1. (001) CsW2O6F surface in C2: r2SCAN+rVV10 surface energy per unit area 0.24 J m⁻²
2. (110) intermetallic LaPt4Hg surface in F-43m: r2SCAN meta-GGA surface energy per unit area 1.37 J m⁻²
3. cesium hafnium molybdenum oxide (Cs8HfMo6O24) in C2/m, (11-1)-oriented surface: r2SCAN meta-GGA surface energy per unit area 0.18 J m⁻²
4. Ca15Sc(BO3)(SeO3)15 in P1, (100) surface: r2SCAN meta-GGA surface energy per unit area 0.25 J m⁻²
5. In20Sn3N24 in P31m, (21-30) surface: r2SCAN meta-GGA surface energy per unit area 1.42 J m⁻²
6. (111) K2SbOF5 surface in Cm: r2SCAN+rVV10 surface energy per unit area 0.34 J m⁻²
7. scandium titanium carbide (Sc8Ti13C19) in P-3, (11-21)-oriented surface: r2SCAN meta-GGA surface energy per unit area 1.94 J m⁻²
8. actinium lead germanide (AcPbGe) in Cmcm, (111)-oriented surface: r2SCAN meta-GGA surface energy per unit area 0.63 J m⁻²
9. (331) intermetallic Y2RuCu surface in Fm-3m: r2SCAN meta-GGA surface energy per unit area 1.33 J m⁻²
10. (10-13) Cd3Si2I6F8 surface in P-3: r2SCAN meta-GGA surface energy per unit area 0.06 J m⁻²
11. lanthanum tantalum vanadium oxide (La2TaVO6) in P21/c, (010)-oriented surface: r2SCAN meta-GGA surface energy per unit area 0.92 J m⁻²
12. VO2 in P4/nmm, (221) surface: r2SCAN meta-GGA surface energy per unit area 0.52 J m⁻²
13. (201) KLaSiO4 surface in Pnma: r2SCAN meta-GGA surface energy per unit area 0.80 J m⁻²
14. (100) LiHTeO4 surface in Pc: r2SCAN+rVV10 surface energy per unit area 0.58 J m⁻²
15. (210) CsCl-type IrAl surface: r2SCAN meta-GGA surface energy per unit area 2.38 J m⁻²
16. (100) Al2SbO5F surface in Pnma: r2SCAN meta-GGA surface energy per unit area 1.27 J m⁻²
17. lutetium silver scandium sulfide (LuAg4Sc3S8) in P3m1, (02-21)-oriented surface: r2SCAN meta-GGA surface energy per unit area 0.44 J m⁻²
18. Zn2Ga2S5 in P1, (110) surface: r2SCAN meta-GGA surface energy per unit area 0.61 J m⁻²
19. AgCuCdSiSe4 in I-4, (100) surface: r2SCAN meta-GGA surface energy per unit area 0.45 J m⁻²
20. (100) Th3P4-type Pa3As4 surface: r2SCAN meta-GGA surface energy per unit area 1.16 J m⁻²
21. (100) B2 FeCo surface in Pm-3m: r2SCAN meta-GGA surface energy per unit area 2.97 J m⁻²
22. BaCaSc2O5 in P4/mmm, (001) surface: r2SCAN meta-GGA surface energy per unit area 0.89 J m⁻²
23. Zr30NiIn4CBi18 in P31m, (0001) surface, no spin: r2SCAN meta-GGA surface energy per unit area 1.05 J m⁻²
24. lithium gallium nitride (Li3Ga3N4) in I-42m, (110)-oriented surface: r2SCAN meta-GGA surface energy per unit area 0.83 J m⁻²